Relaxed structures from a DFT study of S substituting for Ir at the coincidence interface of IrAl(110) with O-terminated α-quartz SiO2(0001)

They can include metastable forms and reference structures, such as a clean host or a free molecule. Learned potentials proposed many of the starting structures, and made any amorphous part.

A periodic cell (Al63Ir62O72SSi30), relaxed in r2SCAN with the first 38 atoms held:
228
Lattice="0 8.4671 0 -14.9678 0 0 -0.5509 -0.9643 24.3807" pbc="T T T"
Al -13.237 5.798 0.03
Ir -11.654 3.869 0.143
Al -4.306 5.952 0.079
Ir -8.662 8.091 0.149
Ir -5.742 3.913 0.219
Ir -14.893 3.962 0.206
Ir -8.649 4.043 0.19
Ir -2.746 4.045 0.237
Ir -14.695 8.234 0.212
Ir -11.917 8.236 0.198
Ir -2.844 8.154 0.217
Ir -5.69 8.269 0.213
Si -12.215 1.579 21.498
Si -9.733 5.807 21.552
Si -14.733 5.739 21.717
Si -7.29 1.727 21.75
Si -2.18 1.705 21.793
Si -4.706 5.992 21.775
O -13.592 0.952 21.983
O -0.994 4.904 22.312
O -10.976 5.304 22.412
O -5.91 1.82 22.624
O -8.476 5.984 22.592
O -3.346 6.146 22.655
O -8.473 1.477 22.832
O -11.264 1.665 22.831
O -3.3 1.253 22.92
O -0.937 1.65 22.893
O -5.817 5.534 22.92
O -13.713 5.913 22.992
Al -14.182 0.908 23.604
Al -2.096 5.154 23.636
Al -4.886 0.878 23.799
Al -7.585 5.045 23.811
Al -10.874 5.057 24.145
Al -10.785 0.637 24.218
Al -1.925 0.715 24.338
Al -7.863 0.76 24.372
Al -13.236 3.761 2.093
Al -10.243 3.787 2.139
Al -10.27 8.012 2.075
Al -1.266 8.017 2.146
Ir -14.764 1.71 2.206
Ir -11.745 1.672 2.186
Ir -8.781 1.661 2.153
Ir -5.783 1.686 2.209
Ir -2.78 1.676 2.187
Al -7.268 3.798 2.174
Al -4.268 3.777 2.191
Al -1.294 3.811 2.228
Ir -14.742 5.903 2.191
Ir -11.764 5.897 2.16
Ir -8.784 5.912 2.181
Ir -5.784 5.911 2.192
Ir -2.765 5.935 2.234
Al -13.275 8.039 2.214
Al -7.264 8.006 2.166
Al -4.278 8.039 2.221
Al -10.29 1.673 4.245
Al -7.284 1.674 4.25
Al -13.266 5.91 4.247
Al -10.262 5.91 4.238
Al -7.292 5.914 4.245
Al -13.246 1.683 4.264
Al -4.278 1.681 4.256
Al -1.278 1.686 4.255
Ir -14.743 3.792 4.315
Ir -11.768 3.795 4.288
Ir -8.778 3.773 4.282
Ir -5.782 3.795 4.296
Ir -2.785 3.8 4.304
Al -4.28 5.921 4.255
Al -1.268 5.923 4.278
Ir -14.759 8.037 4.311
Ir -11.763 8.013 4.279
Ir -8.784 8.03 4.273
Ir -5.784 8.022 4.296
Ir -2.767 8.032 4.311
Ir -8.769 5.895 6.349
Ir -14.749 1.672 6.404
Ir -11.764 1.656 6.385
Ir -8.787 1.666 6.361
Ir -5.773 1.659 6.354
Ir -2.782 1.679 6.35
Al -13.262 3.787 6.442
Al -10.286 3.776 6.416
Al -7.259 3.787 6.402
Al -4.296 3.798 6.406
Al -1.273 3.796 6.419
Ir -14.756 5.916 6.398
Ir -11.768 5.916 6.364
Ir -5.783 5.914 6.361
Ir -2.779 5.91 6.367
Al -13.266 8.029 6.442
Al -10.279 8.025 6.391
Al -7.288 8.02 6.405
Al -4.265 8.023 6.413
Al -1.287 8.033 6.457
Al -7.257 1.685 8.445
Ir -8.759 3.769 8.43
Ir -2.799 3.814 8.425
Al -10.236 5.88 8.436
Ir -8.796 8.029 8.439
Al -4.251 1.675 8.485
Al -1.341 1.681 8.491
Ir -11.766 3.721 8.483
Ir -14.787 3.81 8.511
Ir -5.753 3.798 8.456
Al -13.316 5.875 8.547
Al -7.268 5.885 8.516
Al -4.279 5.926 8.495
Al -1.309 5.932 8.548
Ir -14.751 8.048 8.531
Ir -11.769 7.999 8.507
Ir -5.795 8.017 8.454
Ir -2.801 8.041 8.473
Al -10.344 1.644 8.648
Al -13.23 1.681 8.62
Ir -5.719 1.648 10.45
Ir -11.713 5.736 10.447
Ir -8.711 1.676 10.508
Ir -8.755 5.91 10.522
Ir -5.775 5.88 10.546
Al -7.298 -0.414 10.595
Ir -2.83 1.529 10.613
Ir -14.866 1.703 10.559
Al -10.172 3.735 10.614
Ir -14.845 6.012 10.645
Ir -2.827 6.135 10.583
Ir -13.065 8.023 10.794
Ir -4.135 3.828 10.928
Ir -1.474 3.826 10.905
Al -13.517 3.876 11.045
Al -10.314 7.898 11.045
Al -7.156 3.626 11.168
Al -4.502 7.932 11.316
Al -1.229 -0.362 11.396
S -12.966 1.432 11.853
Al -7.261 5.903 12.53
Al -4.549 1.831 12.594
Al -12.897 6.032 12.557
Al -9.422 1.463 12.706
Al -2.131 5.217 12.833
Al -1.158 2.278 12.91
O -13.196 4.249 12.934
O -10.354 -0.033 12.962
O -7.453 4.174 13.041
O -4.845 0.029 13.094
O -1.146 0.325 13.147
O -2.267 3.705 13.839
O -6.891 6.925 13.837
O -12.149 6.704 13.949
O -2.077 6.515 13.996
O -14.839 2.509 14.061
O -9.262 2.471 14.06
O -4.518 2.46 14.187
Si -5.83 -0.461 14.344
Si -11.138 7.873 14.334
Si -13.778 3.642 14.384
Si -8.297 3.707 14.394
Si -1.394 7.871 14.511
O -6.671 0.801 14.901
Si -3.525 3.489 14.879
O -9.15 4.98 14.89
O -11.915 0.649 14.991
O -14.478 4.94 15.046
O -4.28 4.879 15.183
O -2.273 0.429 15.41
O -12.598 3.119 15.376
O -9.971 7.404 15.355
O -15.069 7.452 15.421
O -7.244 3.287 15.544
O -4.922 7.411 15.537
Si -12.07 1.78 16.132
Si -6.874 1.827 16.137
Si -9.473 6.043 16.071
O -2.84 2.914 16.218
Si -14.578 6.089 16.171
Si -4.504 6.046 16.279
Si -2.217 1.483 16.633
O -10.638 2.023 16.843
O -13.145 6.324 16.865
O -8.137 6.317 16.934
O -5.516 1.974 16.991
O -10.637 5.484 17.038
O -8.081 1.298 17.068
O -0.718 1.724 17.129
O -3.138 6.31 17.079
O -13.113 1.283 17.271
O -5.633 5.608 17.343
O -0.652 5.59 17.316
O -3.169 0.945 17.818
Si -9.49 1.462 17.839
Si -12.003 5.753 17.859
Si -7.087 5.742 18.016
Si -14.462 1.454 18.137
Si -2.033 5.796 18.123
Si -4.637 1.468 18.24
O -9.877 0.019 18.455
O -12.437 4.348 18.524
O -7.526 4.285 18.549
O -5.38 0.21 18.887
O -2.526 4.439 18.863
O -14.799 0.121 18.993
O -11.797 6.837 19.033
O -9.329 2.487 19.077
O -14.346 2.695 19.161
O -4.483 2.678 19.298
O -7.036 6.719 19.311
O -1.861 6.921 19.258
Si -10.796 -0.539 19.67
Si -8.445 3.66 19.722
Si -13.297 3.771 19.766
Si -6.234 -0.543 20.006
Si -0.909 -0.5 20.021
Si -3.513 3.779 19.954
O -11.598 0.691 20.304
O -9.4 4.777 20.349
O -14.101 4.987 20.445
O -1.892 0.63 20.65
O -4.48 4.883 20.636
O -7.241 0.476 20.727
O -9.935 7.249 20.845
O -12.372 3.068 20.876
O -7.495 3.085 20.906
O -2.617 3.076 21.11
O -5.184 7.372 21.118
O -15.148 7.219 21.237

A periodic cell (Al63Ir62O72SSi30), relaxed in r2SCAN with the first 38 atoms held:
228
Lattice="0 8.4671 0 -14.9678 0 0 -0.5509 -0.9643 24.3807" pbc="T T T"
Al -13.237 5.798 0.03
Ir -11.654 3.869 0.143
Al -4.306 5.952 0.079
Ir -8.662 8.091 0.149
Ir -5.742 3.913 0.219
Ir -14.893 3.962 0.206
Ir -8.649 4.043 0.19
Ir -2.746 4.045 0.237
Ir -14.695 8.234 0.212
Ir -11.917 8.236 0.198
Ir -2.844 8.154 0.217
Ir -5.69 8.269 0.213
Si -12.215 1.579 21.498
Si -9.733 5.807 21.552
Si -14.733 5.739 21.717
Si -7.29 1.727 21.75
Si -2.18 1.705 21.793
Si -4.706 5.992 21.775
O -13.592 0.952 21.983
O -0.994 4.904 22.312
O -10.976 5.304 22.412
O -5.91 1.82 22.624
O -8.476 5.984 22.592
O -3.346 6.146 22.655
O -8.473 1.477 22.832
O -11.264 1.665 22.831
O -3.3 1.253 22.92
O -0.937 1.65 22.893
O -5.817 5.534 22.92
O -13.713 5.913 22.992
Al -14.182 0.908 23.604
Al -2.096 5.154 23.636
Al -4.886 0.878 23.799
Al -7.585 5.045 23.811
Al -10.874 5.057 24.145
Al -10.785 0.637 24.218
Al -1.925 0.715 24.338
Al -7.863 0.76 24.372
Al -13.24 3.762 2.093
Al -10.245 3.789 2.14
Al -10.271 8.01 2.076
Al -1.27 8.014 2.145
Ir -14.77 1.709 2.197
Ir -11.748 1.668 2.186
Ir -8.784 1.661 2.152
Ir -5.787 1.686 2.211
Ir -2.79 1.675 2.185
Al -7.272 3.8 2.176
Al -4.274 3.778 2.194
Al -1.3 3.811 2.227
Ir -14.745 5.902 2.192
Ir -11.767 5.895 2.163
Ir -8.79 5.913 2.188
Ir -5.792 5.911 2.195
Ir -2.77 5.934 2.238
Al -13.278 8.035 2.213
Al -7.268 8.005 2.168
Al -4.283 8.038 2.221
Al -13.26 1.685 4.248
Al -10.29 1.677 4.235
Al -7.285 1.678 4.249
Al -1.295 1.685 4.245
Al -4.285 1.682 4.265
Ir -14.75 3.787 4.307
Ir -11.773 3.799 4.289
Ir -8.785 3.776 4.287
Ir -5.792 3.797 4.301
Ir -2.792 3.798 4.306
Al -13.271 5.908 4.258
Al -10.273 5.91 4.256
Al -7.307 5.915 4.259
Al -4.289 5.919 4.256
Al -1.265 5.919 4.286
Ir -14.766 8.036 4.302
Ir -11.769 8.004 4.281
Ir -8.792 8.034 4.28
Ir -5.792 8.023 4.3
Ir -2.778 8.029 4.311
Ir -14.771 1.669 6.379
Ir -11.775 1.658 6.357
Ir -8.795 1.684 6.361
Ir -5.787 1.663 6.361
Ir -2.788 1.679 6.364
Al -13.278 3.801 6.433
Al -10.295 3.8 6.429
Al -7.28 3.797 6.422
Al -4.306 3.792 6.409
Al -1.275 3.795 6.421
Ir -14.753 5.908 6.402
Ir -11.779 5.91 6.396
Ir -8.79 5.898 6.372
Ir -5.793 5.915 6.363
Ir -2.788 5.9 6.363
Al -13.272 8.014 6.432
Al -10.281 8.019 6.396
Al -7.297 8.024 6.412
Al -4.273 8.026 6.419
Al -1.307 8.023 6.441
Ir -2.806 3.816 8.431
Ir -8.796 8.037 8.434
Al -13.288 1.717 8.481
Al -10.315 1.686 8.501
Al -7.286 1.703 8.461
Al -4.261 1.674 8.504
Al -1.319 1.682 8.531
Ir -14.787 3.822 8.508
Ir -8.802 3.827 8.483
Ir -5.766 3.796 8.461
Ir -11.785 3.853 8.497
Al -7.274 5.902 8.511
Al -4.286 5.932 8.48
Al -1.307 5.938 8.534
Ir -14.768 8.023 8.468
Ir -11.777 8.032 8.506
Ir -5.8 8.025 8.456
Ir -2.805 8.029 8.474
Al -10.318 5.939 8.588
Al -13.237 5.909 8.736
Ir -14.783 1.572 10.496
Ir -5.759 1.634 10.468
Ir -11.853 1.725 10.517
Ir -8.807 1.691 10.484
Ir -5.765 5.857 10.526
Al -7.299 -0.354 10.627
Ir -2.853 1.437 10.622
Al -10.326 3.726 10.597
Ir -14.905 5.91 10.627
Ir -2.839 6.05 10.565
Ir -8.708 6.08 10.576
Ir -13.179 7.863 10.724
Ir -1.454 3.705 10.88
Ir -4.13 3.771 10.907
Al -10.536 7.942 11.046
Al -7.199 3.609 11.132
Al -13.578 3.673 11.095
Al -4.494 7.884 11.318
Al -1.179 -0.412 11.39
S -10.388 5.379 12.108
Al -12.681 6.085 12.419
Al -7.145 5.866 12.546
Al -9.741 1.573 12.642
Al -4.558 1.785 12.598
O -13.118 4.317 12.835
Al -2.048 5.166 12.802
Al -1.052 2.227 12.888
O -10.417 -0.041 12.972
O -7.485 4.147 13.002
O -4.824 -0.012 13.097
O -1.104 0.314 13.142
O -2.184 3.664 13.835
O -14.655 2.495 13.929
O -2.018 6.489 13.945
O -6.806 6.83 13.898
O -9.334 2.483 14.016
O -12.303 6.801 13.953
O -4.469 2.444 14.171
Si -13.67 3.684 14.301
Si -11.199 7.88 14.348
Si -5.78 -0.51 14.368
Si -8.323 3.674 14.364
Si -1.36 7.843 14.498
O -6.637 0.739 14.915
Si -3.465 3.466 14.858
O -11.898 0.697 15.01
O -14.452 4.913 14.999
O -9.11 4.945 14.951
O -4.219 4.859 15.165
O -12.498 3.189 15.319
O -10.034 7.352 15.347
O -2.249 0.397 15.394
O -15.05 7.428 15.423
O -7.242 3.22 15.474
O -4.839 7.397 15.549
Si -12.03 1.849 16.124
Si -6.862 1.792 16.12
Si -9.464 6.034 16.087
Si -14.539 6.055 16.136
O -2.808 2.886 16.208
Si -4.46 6.012 16.275
Si -2.205 1.446 16.623
O -10.602 2.066 16.848
O -13.106 6.292 16.833
O -8.124 6.357 16.934
O -5.511 1.976 16.98
O -8.067 1.279 17.067
O -0.708 1.684 17.123
O -10.596 5.467 17.088
O -3.102 6.263 17.085
O -13.093 1.385 17.26
O -0.606 5.549 17.289
O -5.622 5.588 17.312
O -3.17 0.92 17.8
Si -9.472 1.466 17.839
Si -11.985 5.745 17.863
Si -7.07 5.752 17.998
Si -14.443 1.48 18.134
Si -1.971 5.783 18.116
Si -4.624 1.478 18.227
O -9.887 0.026 18.445
O -12.428 4.345 18.532
O -7.524 4.3 18.538
O -5.371 0.243 18.909
O -2.461 4.448 18.898
O -14.735 0.15 19.014
O -11.81 6.846 19.027
O -9.298 2.477 19.086
O -14.369 2.726 19.158
O -1.791 6.945 19.213
O -4.445 2.705 19.261
O -6.999 6.723 19.297
Si -10.799 -0.537 19.663
Si -8.428 3.666 19.72
Si -13.3 3.778 19.767
Si -6.223 -0.534 20.01
Si -0.869 -0.48 20.015
Si -3.487 3.794 19.953
O -11.593 0.694 20.306
O -9.391 4.771 20.357
O -14.095 5 20.444
O -1.87 0.641 20.64
O -4.467 4.894 20.627
O -7.245 0.469 20.734
O -9.937 7.244 20.835
O -12.382 3.067 20.878
O -7.476 3.088 20.904
O -2.626 3.079 21.126
O -5.179 7.378 21.127
O -15.145 7.223 21.244

A periodic cell (Al63Ir62O72SSi30), relaxed in r2SCAN with the first 38 atoms held:
228
Lattice="0 8.4671 0 -14.9678 0 0 -0.5509 -0.9643 24.3807" pbc="T T T"
Al -13.237 5.798 0.03
Ir -11.654 3.869 0.143
Al -4.306 5.952 0.079
Ir -8.662 8.091 0.149
Ir -5.742 3.913 0.219
Ir -14.893 3.962 0.206
Ir -8.649 4.043 0.19
Ir -2.746 4.045 0.237
Ir -14.695 8.234 0.212
Ir -11.917 8.236 0.198
Ir -2.844 8.154 0.217
Ir -5.69 8.269 0.213
Si -12.215 1.579 21.498
Si -9.733 5.807 21.552
Si -14.733 5.739 21.717
Si -7.29 1.727 21.75
Si -2.18 1.705 21.793
Si -4.706 5.992 21.775
O -13.592 0.952 21.983
O -0.994 4.904 22.312
O -10.976 5.304 22.412
O -5.91 1.82 22.624
O -8.476 5.984 22.592
O -3.346 6.146 22.655
O -8.473 1.477 22.832
O -11.264 1.665 22.831
O -3.3 1.253 22.92
O -0.937 1.65 22.893
O -5.817 5.534 22.92
O -13.713 5.913 22.992
Al -14.182 0.908 23.604
Al -2.096 5.154 23.636
Al -4.886 0.878 23.799
Al -7.585 5.045 23.811
Al -10.874 5.057 24.145
Al -10.785 0.637 24.218
Al -1.925 0.715 24.338
Al -7.863 0.76 24.372
Ir -8.766 1.666 2.145
Al -13.237 3.767 2.087
Al -10.231 3.795 2.129
Ir -11.756 5.905 2.146
Al -10.26 8.018 2.07
Al -1.267 8.02 2.147
Ir -14.766 1.716 2.196
Ir -11.737 1.675 2.172
Ir -5.765 1.691 2.213
Ir -2.777 1.68 2.199
Al -7.249 3.804 2.173
Al -4.26 3.782 2.198
Al -1.296 3.816 2.229
Ir -14.744 5.908 2.186
Ir -8.764 5.918 2.175
Ir -5.767 5.915 2.202
Al -13.276 8.044 2.209
Al -7.247 8.011 2.164
Al -4.268 8.043 2.226
Ir -2.764 5.934 2.25
Al -13.243 1.695 4.234
Al -10.27 1.685 4.219
Al -7.258 1.683 4.241
Al -13.266 5.92 4.229
Al -10.243 5.922 4.214
Al -4.262 1.685 4.279
Al -1.276 1.69 4.259
Ir -14.743 3.8 4.303
Ir -11.753 3.809 4.253
Ir -8.754 3.785 4.267
Ir -5.758 3.802 4.312
Ir -2.774 3.804 4.337
Al -7.262 5.923 4.252
Al -4.263 5.925 4.286
Al -1.268 5.93 4.294
Ir -14.754 8.048 4.299
Ir -11.751 8.021 4.261
Ir -8.763 8.041 4.263
Ir -5.764 8.028 4.304
Ir -2.76 8.032 4.335
Ir -11.748 1.686 6.332
Ir -8.762 1.687 6.338
Ir -11.749 5.917 6.321
Ir -8.751 5.911 6.328
Ir -14.733 1.683 6.378
Ir -5.762 1.665 6.366
Ir -2.759 1.669 6.396
Al -13.243 3.806 6.389
Al -10.254 3.8 6.38
Al -7.24 3.803 6.402
Al -4.264 3.807 6.448
Al -1.268 3.806 6.442
Ir -14.743 5.93 6.379
Ir -5.756 5.924 6.392
Ir -2.764 5.917 6.436
Al -13.251 8.039 6.421
Al -10.266 8.042 6.358
Al -7.259 8.031 6.405
Al -4.261 8.024 6.437
Al -1.245 8.036 6.462
Ir -14.729 3.826 8.445
Ir -11.724 3.81 8.419
Ir -8.752 3.812 8.428
Al -10.235 5.933 8.408
Ir -11.731 8.046 8.431
Ir -8.778 8.055 8.4
Al -13.216 1.705 8.499
Al -10.285 1.691 8.493
Al -7.268 1.702 8.468
Al -4.291 1.677 8.514
Al -1.203 1.685 8.545
Ir -5.759 3.793 8.454
Ir -2.775 3.769 8.547
Al -13.232 5.912 8.466
Al -7.287 5.907 8.505
Ir -14.694 8.035 8.535
Ir -5.774 8.018 8.486
Ir -2.749 8.051 8.517
Al -1.279 5.927 8.625
Al -4.23 5.909 8.656
Ir -11.696 5.879 10.421
Ir -8.814 1.706 10.493
Ir -5.763 1.709 10.514
Ir -14.669 1.858 10.542
Ir -14.6 5.864 10.543
Ir -8.819 5.979 10.518
Al -7.408 -0.353 10.563
Ir -2.799 1.724 10.579
Ir -11.714 1.78 10.583
Al -10.217 3.867 10.619
Ir -5.9 5.836 10.563
Ir -1.316 4.013 10.8
S -2.693 7.886 10.85
Ir -13.118 -0.368 10.892
Ir -4.056 4.107 10.92
Al -7.302 3.611 11.225
Al -13.136 3.771 11.245
Al -10.372 7.931 11.182
Al -4.92 7.877 11.424
Al -0.487 -0.273 11.577
Al -7.36 5.925 12.549
Al -10.03 1.707 12.594
Al -4.564 1.821 12.586
Al -12.804 6.138 12.585
Al -2.338 5.099 12.713
Al -1.054 2.341 12.821
O -10.323 -0.018 13.039
O -7.574 4.188 13.043
O -13.049 4.355 13.031
O -4.889 0.006 13.156
O -1.024 0.361 13.198
O -2.128 6.532 13.722
O -2.239 3.641 13.805
O -14.709 2.542 13.944
O -6.942 6.908 13.873
O -9.53 2.611 13.956
O -12.105 6.738 14.033
O -4.547 2.487 14.157
Si -11.106 -0.547 14.406
Si -5.887 -0.486 14.4
Si -13.713 3.681 14.405
Si -8.461 3.72 14.372
Si -1.456 7.817 14.438
Si -3.497 3.453 14.857
O -9.209 5.047 14.902
O -11.906 0.714 15.001
O -6.699 0.781 14.957
O -14.513 4.895 15.097
O -4.206 4.867 15.181
O -2.361 0.34 15.359
O -12.578 3.166 15.445
O -15.187 7.357 15.399
O -7.422 3.229 15.508
O -9.968 7.475 15.467
O -4.966 7.364 15.571
Si -9.491 6.078 16.119
Si -12.067 1.81 16.173
Si -6.938 1.83 16.155
O -2.825 2.848 16.181
Si -14.618 6.058 16.195
Si -4.505 6.005 16.294
Si -2.257 1.391 16.589
O -10.64 2.038 16.895
O -13.184 6.346 16.874
O -5.57 2.046 16.991
O -8.132 6.302 16.961
O -8.094 1.274 17.131
O -0.752 1.599 17.092
O -10.659 5.509 17.077
O -3.146 6.306 17.093
O -13.126 1.283 17.283
O -5.634 5.528 17.344
O -0.664 5.565 17.364
O -3.238 0.907 17.773
Si -9.508 1.442 17.884
Si -12.045 5.76 17.87
Si -7.083 5.704 18.028
Si -14.494 1.428 18.125
Si -2.051 5.787 18.149
Si -4.685 1.474 18.216
O -9.911 -0.011 18.459
O -7.548 4.249 18.545
O -12.486 4.342 18.504
O -5.444 0.217 18.849
O -2.557 4.426 18.866
O -14.8 0.104 19.005
O -9.344 2.45 19.137
O -14.405 2.694 19.128
O -11.845 6.822 19.066
O -4.489 2.65 19.305
O -7.014 6.677 19.326
O -1.882 6.913 19.284
Si -10.824 -0.558 19.68
Si -8.456 3.643 19.737
Si -13.34 3.756 19.745
Si -6.24 -0.553 20.002
Si -0.916 -0.507 20.032
Si -3.533 3.763 19.963
O -11.604 0.686 20.31
O -9.402 4.774 20.352
O -14.124 4.978 20.439
O -1.893 0.634 20.646
O -4.497 4.868 20.646
O -7.242 0.464 20.737
O -12.403 3.054 20.849
O -9.943 7.245 20.847
O -7.488 3.088 20.915
O -2.624 3.076 21.116
O -5.166 7.374 21.1
O -15.15 7.221 21.247

A periodic cell (Al63Ir62O72SSi30), relaxed in r2SCAN with the first 38 atoms held:
228
Lattice="0 8.4671 0 -14.9678 0 0 -0.5509 -0.9643 24.3807" pbc="T T T"
Al -13.237 5.798 0.03
Ir -11.654 3.869 0.143
Al -4.306 5.952 0.079
Ir -8.662 8.091 0.149
Ir -5.742 3.913 0.219
Ir -14.893 3.962 0.206
Ir -8.649 4.043 0.19
Ir -2.746 4.045 0.237
Ir -14.695 8.234 0.212
Ir -11.917 8.236 0.198
Ir -2.844 8.154 0.217
Ir -5.69 8.269 0.213
Si -12.215 1.579 21.498
Si -9.733 5.807 21.552
Si -14.733 5.739 21.717
Si -7.29 1.727 21.75
Si -2.18 1.705 21.793
Si -4.706 5.992 21.775
O -13.592 0.952 21.983
O -0.994 4.904 22.312
O -10.976 5.304 22.412
O -5.91 1.82 22.624
O -8.476 5.984 22.592
O -3.346 6.146 22.655
O -8.473 1.477 22.832
O -11.264 1.665 22.831
O -3.3 1.253 22.92
O -0.937 1.65 22.893
O -5.817 5.534 22.92
O -13.713 5.913 22.992
Al -14.182 0.908 23.604
Al -2.096 5.154 23.636
Al -4.886 0.878 23.799
Al -7.585 5.045 23.811
Al -10.874 5.057 24.145
Al -10.785 0.637 24.218
Al -1.925 0.715 24.338
Al -7.863 0.76 24.372
Ir -8.777 1.661 2.149
Al -13.246 3.763 2.091
Al -10.241 3.789 2.132
Al -10.27 8.013 2.073
Ir -14.778 1.711 2.204
Ir -11.75 1.67 2.178
Ir -5.777 1.686 2.217
Ir -2.787 1.677 2.198
Al -7.26 3.798 2.175
Al -4.268 3.777 2.2
Al -1.305 3.812 2.232
Ir -14.753 5.905 2.188
Ir -11.769 5.9 2.154
Ir -8.782 5.915 2.177
Ir -5.78 5.911 2.198
Ir -2.772 5.934 2.246
Al -13.285 8.04 2.213
Al -7.259 8.007 2.167
Al -4.277 8.04 2.226
Al -1.274 8.018 2.15
Al -13.265 1.688 4.245
Al -10.288 1.677 4.221
Al -13.283 5.913 4.239
Al -10.266 5.914 4.227
Al -7.288 5.915 4.243
Al -7.272 1.677 4.251
Al -4.275 1.682 4.283
Al -1.3 1.686 4.267
Ir -14.761 3.792 4.313
Ir -11.772 3.801 4.266
Ir -8.774 3.778 4.271
Ir -5.775 3.792 4.312
Ir -2.792 3.797 4.334
Al -4.281 5.918 4.271
Al -1.277 5.924 4.289
Ir -14.774 8.042 4.31
Ir -11.771 8.013 4.273
Ir -8.784 8.034 4.269
Ir -5.781 8.02 4.307
Ir -2.778 8.03 4.333
Ir -11.77 1.671 6.343
Ir -8.791 1.678 6.342
Ir -11.781 5.91 6.348
Ir -8.772 5.9 6.333
Ir -14.77 1.672 6.391
Ir -5.772 1.659 6.379
Ir -2.793 1.675 6.411
Al -13.272 3.8 6.402
Al -10.282 3.791 6.387
Al -7.257 3.788 6.41
Ir -14.77 5.923 6.391
Ir -5.785 5.907 6.366
Ir -2.789 5.91 6.402
Al -13.281 8.027 6.435
Al -10.288 8.027 6.376
Al -7.287 8.025 6.404
Al -4.288 3.792 6.472
Al -1.296 3.796 6.459
Al -4.264 8.029 6.451
Al -1.304 8.035 6.484
Al -7.303 1.677 8.435
Ir -11.76 3.798 8.435
Ir -8.779 3.8 8.43
Al -10.261 5.918 8.418
Ir -8.803 8.032 8.417
Al -13.235 1.699 8.466
Al -10.309 1.676 8.509
Ir -14.749 3.82 8.471
Ir -5.81 3.796 8.484
Ir -2.762 3.799 8.519
Al -13.311 5.908 8.546
Al -7.295 5.899 8.505
Al -4.29 5.889 8.51
Ir -14.754 8.032 8.541
Ir -11.77 8.025 8.468
Ir -5.803 8.002 8.46
Ir -2.812 8.035 8.544
Al -4.282 1.703 8.599
Al -1.303 1.675 8.561
Al -1.306 5.927 8.57
Ir -11.722 5.827 10.447
Ir -14.645 1.684 10.48
Ir -8.815 1.67 10.49
Ir -5.888 1.655 10.503
Ir -8.802 5.942 10.517
Al -7.351 -0.391 10.597
Ir -11.76 1.742 10.586
Al -10.246 3.819 10.625
Ir -5.802 5.974 10.566
Ir -2.864 6.042 10.616
Ir -2.839 1.666 10.677
Ir -14.848 5.972 10.661
Ir -13.225 8.029 10.825
Ir -1.174 3.731 10.867
Al -7.338 3.634 11.133
Al -10.411 7.913 11.148
Al -4.397 -0.425 11.181
Al -13.242 3.77 11.181
Al -1.245 -0.31 11.267
S -4.355 4.889 11.962
Al -7.418 5.913 12.544
Al -10.036 1.679 12.582
Al -4.575 1.789 12.563
Al -12.879 6.084 12.582
Al -1.859 5.187 12.801
Al -1.104 2.25 12.893
O -10.371 -0.04 13.011
O -4.844 -0.003 13.024
O -7.533 4.165 12.998
O -13.106 4.289 12.997
O -1.084 0.327 13.071
O -2.174 3.692 13.793
O -6.893 6.899 13.818
O -9.507 2.595 13.924
O -1.931 6.495 13.939
O -14.726 2.469 13.991
O -12.16 6.719 14.005
O -4.464 2.489 14.114
Si -5.811 -0.495 14.288
Si -8.421 3.695 14.328
Si -13.735 3.638 14.401
Si -11.146 7.888 14.382
Si -1.295 7.873 14.445
Si -3.453 3.493 14.822
O -6.624 0.775 14.868
O -9.157 5.034 14.857
O -11.92 0.691 14.994
O -14.506 4.905 15.053
O -4.209 4.856 15.203
O -2.201 0.405 15.351
O -12.583 3.149 15.436
O -10 7.427 15.427
O -14.98 7.462 15.381
O -7.386 3.2 15.461
O -4.882 7.382 15.469
Si -6.898 1.792 16.09
O -2.776 2.886 16.15
Si -9.468 6.05 16.082
Si -12.054 1.796 16.163
Si -14.55 6.09 16.152
Si -4.471 6.043 16.259
Si -2.195 1.447 16.586
O -13.11 6.291 16.844
O -10.612 2.02 16.854
O -8.119 6.313 16.923
O -8.071 1.232 17.05
O -5.549 2.017 16.952
O -0.712 1.674 17.138
O -10.604 5.453 17.063
O -3.124 6.339 17.078
O -13.091 1.286 17.3
O -5.615 5.62 17.316
O -0.633 5.638 17.307
O -3.203 0.928 17.732
Si -9.463 1.443 17.838
Si -11.982 5.735 17.86
Si -7.062 5.75 18.003
Si -2.015 5.823 18.116
Si -14.452 1.448 18.151
Si -4.648 1.495 18.185
O -9.869 0.012 18.466
O -12.426 4.337 18.533
O -7.498 4.298 18.552
O -5.388 0.257 18.878
O -2.498 4.464 18.862
O -14.764 0.122 19.023
O -11.795 6.832 19.026
O -9.282 2.48 19.064
O -14.358 2.706 19.158
O -4.449 2.705 19.236
O -7.011 6.736 19.291
O -1.85 6.943 19.256
Si -10.799 -0.542 19.671
Si -8.423 3.667 19.718
Si -13.301 3.772 19.767
Si -3.496 3.792 19.937
Si -6.218 -0.526 19.994
Si -0.896 -0.493 20.032
O -11.599 0.691 20.303
O -9.39 4.775 20.349
O -14.1 4.994 20.442
O -1.885 0.637 20.647
O -4.471 4.881 20.636
O -7.236 0.473 20.732
O -12.38 3.068 20.881
O -7.484 3.089 20.91
O -9.942 7.249 20.85
O -2.62 3.072 21.101
O -5.171 7.373 21.104
O -15.152 7.221 21.253
